First-principles data

TiGe3Si2N8 [Pm], S substituting for N (site 2 of 8), 1 in 24
functional: PBE
total magnetization of the cell: 1 μ_B
maximum atom-resolved spin moment: 0.426 μ_B

rhombohedral scandium gallium aluminum oxide ScGa2AlO6 [#146], N substitutional on O (site 2 of 2), 16.7% N
functional: PBE
total magnetization of the cell: 1 μ_B
maximum atom-resolved spin moment: 0.557 μ_B

tetragonal Ge2SiN4 [#122], neutral N vacancy, 28-atom cell
functional: PBEsol
remark: doubtful
total magnetization of the cell: 0.499 μ_B
maximum atom-resolved spin moment: 0.088 μ_B

monoclinic barium sulfide BaS2 [#15], As substitutional on S, 25% As
functional: r²SCAN
remark: doubtful: the moment doesn't fit the electron count, so bands are partly filled on this k-mesh
total magnetization of the cell: 0.732 μ_B
maximum atom-resolved spin moment: 0.219 μ_B

InTe, Pb substituting for In in a sheet, 5.56% Pb
functional: PBE
remark: doubtful
total magnetization of the cell: 0.500 μ_B
maximum atom-resolved spin moment: 0.066 μ_B

CdZn5O6 [P3m1], neutral Cd vacancy, 48-atom cell
functional: PBEsol
remark: doubtful: the moment doesn't fit the electron count, so bands are partly filled on this k-mesh
total magnetization of the cell: 1.594 μ_B
maximum atom-resolved spin moment: 0.431 μ_B

hexagonal TiSi2C3 [#186], N substitutional on C (next to 4 Si), 5.56% N
functional: HSE06
remark: doubtful
total magnetization of the cell: 0.108 μ_B
maximum atom-resolved spin moment: 0.011 μ_B

SnGe2Si3N8 [C2], Ga substituting for Si (site 2 of 2), 1 in 6
functional: mBJ
total magnetization of the cell: 1 μ_B
maximum atom-resolved spin moment: 0.563 μ_B